First-principles data

## CuNiO3 (space group R-3), neutral O vacancy
DFT-r2SCAN results
vacancy-induced change in total magnetic moment: -6 μ_B